Calculated properties

At the B3LYP-D4/C-PCM level, the aqueous cleavage of the Ge-H bond of GeH2(SiH3)-H (a cluster model of SiGe) by OH⁻ with N(CH3)4⁺ (3 further explicit waters, etchant at 1 mol/L, its parts already together, direct path with no adduct) (remark: this method missed its lab check; rough, as its top isn't a saddle; ωB97M-V's barriers for Ge and SiGe are far above those from measured etch rates) shows a ΔG(lower → upper point) at T = 25 °C using the barrier-determining pair from ωB97M-V of 137.1 kJ mol⁻¹.